Simulation summary

Q: What does rev-vdW-DF2 give for atomic chlorine incorporated interstitially just below the Si-terminated (011) facet of PtSi (lattice setting b < a < c, 1.3 × 10¹⁴ Cl atoms/cm², most stable site at depth 2.37–4.73 Å) (remark: metastable, as a structure with a displaced host atom lies lower)?
A: The frozen-host frequency of the lowest-lying of the three vibrational modes of the chlorine atom is 245 1/cm, the middle of the three vibrational frequencies of Cl (host atoms fixed) is 296 1/cm and the highest of three vibrational eigenfrequencies with only the Cl atom free to move is 325 1/cm.

Q: What does r2SCAN give for a single Cl atom inserted into amorphous Ru70Ta30 (in one cell, at the most stable site, with nearby atoms Ru 2.32, Ru 2.35, Ru 2.46, Ta 2.50, Ta 2.59, Ta 2.62 Å away) (remark: a learned potential made the glass)?
A: The Cl vib. freq. (lowest of 3, fixed host) is 208 1/cm, the Cl vibrational frequency (host atoms fixed, middle of three modes) is 280 1/cm and the vibration frequency of the stiffest of the three chlorine modes in a static host is 307 1/cm.

Task: estimate the rev-vdW-DF2 result for surface-bound atomic chlorine on molybdenum (100) (1.3 Cl atoms per nm², energetically preferred site).
Answer: frozen-host frequency of the lowest-lying of the three vibrational modes of the chlorine atom 58 1/cm, middle of the three vibrational frequencies of Cl (host atoms fixed) 125 1/cm and highest of three vibrational eigenfrequencies with only the Cl atom free to move 253 1/cm